| compound | space group | system | method | remark | result |
|---|---|---|---|---|---|
| CuP2 (copper phosphide) | P21/c | (001) surface, 13.7 Å thick | PBEsol+D3(BJ) | - | valence band maximum below the vacuum level 5.3 eV |
| InAlCl6 (indium aluminum chloride) | - | S at the Cl position in a sheet, on 1 of 24 sublattice sites | BLYP | - | electron affinity (EA) 6.3 eV |
| CuIrS2 (copper iridium sulfide) | P21/m | - | MS2 | doubtful: it includes the strain energy of another functional's geometry | formation energy from the elements -0.2 eV/atom |
| Th2Al2C3 (thorium aluminum carbide) | Pnnm | (010) surface, 17.3 Å thick | r²SCAN | - | γ_surf 2.1 J/m² |
| LaYO2 (lanthanum yttrium oxide) | R-3m | (10-10) surface, 11.0 Å thick | PBEsol | - | γ_surf 0.8 J/m² |
| GaAlN2 (gallium aluminum nitride) | Pna21 | (010) surface, 6.3 Å thick | PBEsol | - | valence band maximum below the vacuum level 5.9 eV |
| MnCuGa | P-62m | (10-10) surface, 20.1 Å film | r²SCAN+rVV10 | - | density of states N(E) averaged over approximately EF ± 0.2 eV 0.462 states/eV per atom; spin polarisation near the Fermi level -33.37 %; maximum atom-resolved spin moment 4.093 μ_B |
| half-Heusler NbIrGe | F-43m | neutral Nb vacancy, pure-element reservoirs, 24-atom supercell | HSE06 | doubtful: it includes the strain energy of another functional's geometry | defect formation enthalpy ΔHf 5.3 eV |
| Fe2MnSnN (iron manganese tin nitride) | P4/mmm | - | HISS | - | density of states N(E) averaged over approximately EF ± 0.4 eV 0.192 states/eV per atom; spin polarisation near the Fermi level -22.12 %; maximum atom-resolved spin moment 3.741 μ_B |
| intermetallic Ti6Co5Ir | Immm | - | HSE06 | - | total magnetic moment per atom 0.4 μB/atom |
| Pt6Ni5P (platinum nickel phosphide) | Immm | (001) surface, 5.7 Å thick | HSE12s | doubtful: it includes the strain energy of another functional's geometry | γ_surf 1.7 J/m² |
| TaCoAl2 | P4/mmm | - | LDA | doubtful: it includes the strain energy of another functional's geometry | formation energy from the elements -0.5 eV/atom |